DFT results

According to hybrid DFT (HSE06), C16H16ClNO2S2 (#7) has a theoretical band gap of 2.94 eV.
At the DFT (r2SCAN) level, La2RhSi3 (#69) shows an average interband dielectric loss factor ε″ over the 800–2500 nm band of 27.
According to DFT (r2SCAN), La3AgIn2 (P4/mmm) has a g(E_F) of 0.69 per eV per atom.
At the r2SCAN+rVV10 level, Ga2BiSb (I-42d) shows an elastic constant C11 of 77.4 GPa, an elastic constant C12 of 35.9 GPa, an elastic constant C13 of 36.4 GPa, an elastic constant C33 of 77.0 GPa, an elastic constant C44 of 38.4 GPa and an elastic constant C66 of 38.1 GPa.
At the DFT (r2SCAN) level, LaRhIn5 (#123) shows an elastic constant C11 of 136 GPa, an elastic constant C12 of 37.2 GPa, an elastic constant C13 of 45.2 GPa, an elastic constant C33 of 129 GPa, an elastic constant C44 of 38.6 GPa and an elastic constant C66 of 39.5 GPa.
According to GW (G₀W₀@r2SCAN), Pb2Ti3O8 (#12) has a theoretical minimum direct band gap of 3.38 eV, a Z(VBM) of 0.76, a Z(CBM) of 0.73, a theoretical SOC-corrected band gap of 3.14 eV and a theoretical direct band gap with SOC of 3.35 eV.
According to DFT (r2SCAN), Sr2CdTcO6 (#2) has an average QTAIM atomic volume of Sr of 16.5 Å^3, an average QTAIM atomic volume of Cd of 13.4 Å^3, an average QTAIM atomic volume of Tc of 8.8 Å^3 and an average QTAIM atomic volume of O of 13.3 Å^3.
According to DFT (r2SCAN), CoPd8 (#139) has a slope of ln(magnetic moment) vs. ln(volume) of 0.43 and an inverse volume compressibility of 181 GPa.